DFT results

In-Ga-Zn oxide (amorphous, 2:1:1 metal atomic ratio), In atom (neighbours O at 2.12, 2.14, 2.15, 2.26 and 2.29 Å; H at 1.87 Å; nearest metal Zn at 2.86 Å; 1.87 Å from the defect) at an O vacancy holding one H (charge -1; as H on metal; the missing O was bonded to 3 In and 1 Zn; nearest metals In at 1.8 Å, In at 2.1 Å, Zn at 2.2 Å, In at 2.3 Å and Ga at 3.2 Å) | HSE06 ΔSCF on r²SCAN geometries (remark: not checked against measurements; a learned potential made the glass; it may ionize in a larger cell; metals trap two of the electrons, and in HSE06 such forms are almost never as stable as charge +1; without the cell's charged background, about 0.2 eV higher per unit of positive charge) | core-level In 3d binding-energy shift (relative to its element's mean in the defect-free film) -0.61 eV
amorphous In-Ga mixed oxide with a molar In-to-Ga ratio of 3:1, In atom (neighbours O at 2.05, 2.11, 2.11, 2.12 and 2.47 Å; nearest metal Ga at 3.35 Å; 2.91 Å from the defect) at interstitial H (charge +1; as a hydroxyl; nearest metals Ga at 2.4 Å, In at 2.6 Å, In at 2.7 Å, In at 2.9 Å and In at 3.1 Å) | LAK ΔSCF on r²SCAN geometries (remark: not checked against measurements; a learned potential made the glass; without the cell's charged background, about 0.2 eV higher per unit of positive charge) | core-level In 3d binding-energy shift (relative to its element's mean in the defect-free film) 0.14 eV
amorphous InGaZnO$_{4}$ capped with amorphous SiO$_{2}$ (model no. 2), In atom (bonded to 6 O at 2.01 to 2.48 Å; 1.6 Å from the defect's centre; 2.5 Å into the amorphous InGaZnO4 from the interface) at a Ga vacancy with added H (charge 0; 1.3 Å into the amorphous InGaZnO4 from the interface) in a stack | r²SCAN ΔSCF on HSE06 geometries (remark: atoms' shifts narrowly missed their lab check; one small model of the interface; includes a wider rearrangement of the stack; atoms move off their sites) | core-level In 3d binding-energy shift (relative to the mean line inside the amorphous InGaZnO4 without the defect) 0.28 eV
amorphous In-Ga oxide (In:Ga = 1:5), In atom (with a share of the trapped electrons; neighbours O at 2.14, 2.16, 2.29 and 2.41 Å; nearest metal Ga at 2.66 Å; 1.81 Å from the defect) at an O vacancy (charge 0; the missing O was bonded to 1 In and 2 Ga; nearest metals In at 1.8 Å, Ga at 1.8 Å, Ga at 3.0 Å, Ga at 3.1 Å and Ga at 3.5 Å) | r²SCAN ΔSCF (remark: not checked against measurements; a learned potential made the glass) | core-level In 3d binding-energy shift (relative to its element's mean in the defect-free film) -0.16 eV
Al$_{2}$O$_{3}$ film on the In-terminated InP(001) substrate, In atom (bonded to 1 O at 2.07 Å and 2 P at 2.46 to 2.55 Å; 0.0 Å from the defect's centre; 0.9 Å into the InP from the interface) at an In dangling bond (backed by two P and one O) (charge +1; 0.9 Å into the InP from the interface) in a stack | r²SCAN ΔSCF on HSE06 geometries (remark: atoms' shifts narrowly missed their lab check; one small model of the interface; includes a wider rearrangement of the stack) | core-level In 3d binding-energy shift (relative to the mean line inside the InP without the defect) 0.97 eV
diamond-cubic Ge (Fd$\bar{3}$m, no. 227), substitutional In dopant adjacent to a substitutional P dopant (InGe–PGe), at the measured lattice, charge 0, atom: In with 1 P at 2.56 Å and 3 Ge at 2.56 Å, part of the defect | PBEsol ΔSCF on r²SCAN geometries (remark: such values missed their lab check, which had only other elements; one k-point can split like atoms by about 0.3 eV) | core-level In 3d binding-energy shift (relative to In on Ge's site at charge -1) 0.48 eV
amorphous In-Zn oxide (In:Zn = 2:1), In atom (neighbours O at 2.05, 2.09, 2.10, 2.14 and 2.40 Å; nearest metal Zn at 2.95 Å; 3.5 Å from the defect) at interstitial H (charge +1; as a hydroxyl; nearest metals Zn at 2.4 Å, In at 2.6 Å, In at 2.8 Å, In at 2.8 Å and In at 3.4 Å) | HSE06 ΔSCF on r²SCAN geometries (remark: not checked against measurements; a learned potential made the glass; includes a lasting rearrangement of the glass; without the cell's charged background, about 0.2 eV higher per unit of positive charge) | core-level In 3d binding-energy shift (relative to its element's mean in the defect-free film) 0.20 eV
amorphous In-Ga mixed oxide with a molar In-to-Ga ratio of 1:1, In atom (with a share of the trapped electrons; neighbours O at 2.10, 2.13, 2.15 and 2.18 Å; nearest metal In at 2.93 Å; 1.54 Å from the defect) at an O vacancy with one H 3.7 Å away (charge -1; as H on metal; the missing O was bonded to 1 In and 2 Ga; the metals nearest to the vacant site are In at 1.5 Å, In at 2.0 Å, In at 2.4 Å, In at 3.3 Å and Ga at 3.3 Å) | LAK ΔSCF on r²SCAN geometries (remark: not checked against measurements; a learned potential made the glass; it may ionize in a larger cell; metals trap two of the electrons, and in HSE06 such forms are almost never as stable as charge +1; without the cell's charged background, about 0.2 eV higher per unit of positive charge) | core-level In 3d binding-energy shift (relative to its element's mean in the defect-free film) -0.47 eV
In-Ga-Zn oxide (amorphous, 2:1:3 metal atomic ratio), In atom (neighbours O at 2.08, 2.19, 2.20, 2.28, 2.29 and 2.48 Å; nearest metal Zn at 3.05 Å), defect-free, quenched sample 6 | LAK ΔSCF on r²SCAN geometries (remark: not checked against measurements; a learned potential made the glass) | core-level In 3d binding-energy shift (relative to its element's mean in the defect-free film) 0.28 eV
amorphous In-Ga-Zn oxide (In:Ga:Zn = 4:1:1), In atom (neighbours O at 2.10, 2.13, 2.14 and 2.18 Å; H at 1.92 Å; nearest metal In at 3.16 Å; 1.92 Å from the defect) at an O vacancy holding one H (charge +1; as H on metal; the missing O was bonded to 3 In and 1 Zn; nearest metals In at 2.2 Å, In at 2.3 Å, Zn at 2.5 Å, In at 2.6 Å and Ga at 3.3 Å) | r²SCAN ΔSCF (remark: not checked against measurements; a learned potential made the glass; without the cell's charged background, about 0.2 eV higher per unit of positive charge) | core-level In 3d binding-energy shift (relative to its element's mean in the defect-free film) 0.35 eV
amorphous In-Zn mixed oxide with a molar In-to-Zn ratio of 1:5, In atom (with a share of the trapped electrons; neighbours O at 2.15, 2.25 and 2.48 Å; nearest metal Zn at 2.71 Å; 2.31 Å from the defect) at an O vacancy holding one H (charge -1; as H on metal; the missing O was bonded to 2 In and 2 Zn; nearest metals Zn at 1.8 Å, Zn at 2.0 Å, In at 2.3 Å, In at 2.7 Å and Zn at 3.4 Å) | r²SCAN ΔSCF (remark: not checked against measurements; a learned potential made the glass; it may ionize in a larger cell; metals trap two of the electrons, and in HSE06 such forms are almost never as stable as charge +1; without the cell's charged background, about 0.2 eV higher per unit of positive charge) | core-level In 3d binding-energy shift (relative to its element's mean in the defect-free film) -0.77 eV
amorphous HfO$_{2}$ film on amorphous InGa$_{3}$Zn$_{2}$O$_{8}$, In atom (bonded to 7 O at 2.14 to 2.50 Å; 3.0 Å from the defect's centre; 1.7 Å into the amorphous InGa3Zn2O8 from the interface) at a Ga vacancy with added 3 H (charge 0; 2.5 Å into the amorphous InGa3Zn2O8 from the interface) in a stack | HSE06 ΔSCF (remark: atoms' shifts narrowly missed their lab check; one small model of the interface) | core-level In 3d binding-energy shift (relative to the mean line inside the amorphous InGa3Zn2O8 without the defect) 0.12 eV
amorphous Al2O3 on amorphous In3GaZn2O8, In atom (bonded to 4 O at 2.04 to 2.32 Å and 1 Zn at 2.95 Å; 2.0 Å from the defect's centre; 7.0 Å into the amorphous In3GaZn2O8 from the interface) at an O vacancy (charge 0; 5.2 Å into the amorphous In3GaZn2O8 from the interface) in a stack | PBEsol ΔSCF on HSE06 geometries (remark: atoms' shifts narrowly missed their lab check; one small model of the interface) | core-level In 3d binding-energy shift (relative to the mean line inside the amorphous In3GaZn2O8 without the defect) -0.05 eV | initial-state part of the In 3d shift (relative to the mean line inside the amorphous In3GaZn2O8 without the defect) 0.40 eV | final-state (screening) part of the In 3d shift (relative to the mean line inside the amorphous In3GaZn2O8 without the defect) -0.45 eV
amorphous In-Zn oxide (In:Zn = 5:1), nearest metal to an H on metal at an O vacancy holding one H (charge +1) | LAK ΔSCF on r²SCAN geometries (remark: not checked against measurements; a learned potential made the glass; without the cell's charged background, about 0.2 eV higher per unit of positive charge; some sites include a lasting rearrangement of the glass) | core-level In 3d binding-energy shift (relative to its element's mean in the defect-free film, mean over 14 sites where that is In) 0.24 eV | core-level In 3d binding-energy shift (relative to its element's mean in the defect-free film, lowest of 14 sites where that is In) -0.28 eV | core-level In 3d binding-energy shift (relative to its element's mean in the defect-free film, highest of 14 sites where that is In) 0.45 eV | core-level In 3d binding-energy shift (relative to its element's mean in the defect-free film, mean over the 7 sites where it's bonded to 4 O and 1 H) 0.34 eV | core-level In 3d binding-energy shift (relative to its element's mean in the defect-free film, mean over the 6 sites where it's bonded to 5 O and 1 H) 0.09 eV | core-level Zn 2p binding-energy shift (relative to its element's mean in the defect-free film, mean over 7 sites where that is Zn) 0.44 eV
In-Ga-Zn oxide (amorphous, 10:1:1 metal atomic ratio), In atom (neighbours O at 2.13, 2.15, 2.18, 2.36 and 2.41 Å; H at 1.84 Å; nearest metal In at 3.00 Å; 1.84 Å from the defect) at an O vacancy holding one H (charge -1; as H on metal; the missing O was bonded to 3 In; nearest metals In at 1.8 Å, In at 2.2 Å, In at 2.2 Å, In at 2.9 Å and In at 3.6 Å) | HSE06 ΔSCF on r²SCAN geometries (remark: not checked against measurements; a learned potential made the glass; it may ionize in a larger cell; metals trap two of the electrons, and in HSE06 such forms are almost never as stable as charge +1; without the cell's charged background, about 0.2 eV higher per unit of positive charge) | core-level In 3d binding-energy shift (relative to its element's mean in the defect-free film) 0.02 eV
In-Ga-Zn oxide (amorphous, 2:3:1 metal atomic ratio), In atom (neighbours O at 2.16, 2.19, 2.20, 2.21, 2.23 and 2.34 Å; nearest metal Zn at 2.99 Å), defect-free, quenched sample 3 | r²SCAN ΔSCF (remark: not checked against measurements; a learned potential made the glass) | core-level In 3d binding-energy shift (relative to its element's mean in the defect-free film) 0.30 eV